Compound & Space group & Functional & Result \\
\hline
VRh$_5$ intermetallic & No. 65 & v2-sregTM & density of states within about 0.2 eV of the Fermi level 0.778 states/eV per atom \\
Cr$_2$Co intermetallic & No. 139 & DFT-HSE06 & density of states within about 0.2 eV of the Fermi level 0.402 states/eV per atom; mean Fermi velocity 5.470 10⁵ m/s \\